Simulation summary

| formula | symmetry | case | method | remark | result |
|---|---|---|---|---|---|
| tetragonal CaPt2As | I-42d, #122 | with the lattice vectors of BaPt2As | HSE06 | - | D(E) averaged from about 0.2 eV below to about 0.2 eV above EF 0.256 states/eV per atom |
| Sc3CoAg2 | Cmmm | +2.4% biaxial strain in the (001) plane | LDA | - | D(E) averaged from about 0.4 eV below to about 0.4 eV above EF 0.776 states/eV per atom; elastic strain energy 8.384 meV per atom; mean biaxial stress (tension positive) 3.227 GPa |
| tetragonal Pt5Ag | P4/mmm, #123 | (100) in-plane biaxial strain of +1.6% | LDA | - | D(E) averaged from about 0.2 eV below to about 0.2 eV above EF 1.395 states/eV per atom; elastic strain energy 8.991 meV per atom; mean biaxial stress (tension positive) 6.000 GPa |
| rhombohedral Mn2NiMoO6 | R3, #146 | - | r2SCAN | doubtful | D(E) averaged from about 0.2 eV below to about 0.2 eV above EF 0.487 states/eV per atom; spin polarisation near the Fermi level -71.61 %; maximum atom-resolved spin moment 3.553 μB |
| tetragonal ScRu2GeSi | I4mm, #107 | - | SevenNet-0 (machine-learned potential) | without LO-TO splitting | top zone-centre optical mode 359 cm⁻¹ |
| trigonal KFeAlH6 | P312, #149 | with the lattice vectors of KOsAlH6 | LDA | - | computed minimum direct band gap 0.906 eV |
| trigonal Cd2Hg4S3Se3 | P3m1, #156 | (0001) in-plane biaxial strain of +2.4% | Stillinger-Weber (force field) | - | elastic strain energy 10.08 meV per atom; mean biaxial stress (tension positive) 2.488 GPa |
| monoclinic NaLi2Y3S6 | C2/m, #12 | - | PBEsol | - | vt (polycrystal) 3.084 km/s; Debye temperature from elastic constants 371.9 K |
| orthorhombic MgCd3O4 | Pmmm, #47 | (001) plane strained biaxially by +3%, remaining dimensions unchanged | r2SCAN | doubtful: two programs disagree under PBEsol | elastic strain energy 21.16 meV per atom |
| trigonal TiVCSi | P-3m1, #164 | -2.4% [0001] uniaxial strain, lateral dimensions fixed | AM05 | - | D(E) averaged from about 0.2 eV below to about 0.2 eV above EF 0.415 states/eV per atom; elastic strain energy 8.079 meV per atom; uniaxial stress (tension positive) -9.365 GPa |
| cubic MoTlF6 | Fm-3m, #225 | - | r2SCAN | - | a-axis lattice constant 9.339 Å; calculated density 3.379 g/cm3; average nearest-neighbour interatomic distance 2.004 Å |
| Cs3VO4 | Imm2 | - | HSE06 | - | computed minimum direct band gap 4.985 eV |
| tetragonal NaNbWO6 | P-42_1m, #113 | - | r2SCAN | - | mean atomic volume 12.4 Å³ per atom |
| tetragonal ThRhAs | P-42m, #111 | - | PBEsol | - | formation energy -0.64 eV/atom |
| Nb2Co7 | C2/m | - | mBEEF | - | net magnetic moment μ 0.94 Bohr magnetons per atom |
| orthorhombic CaS2 | Pna2_1, #33 | - | MN12-SX | - | computed minimum direct band gap 3.434 eV |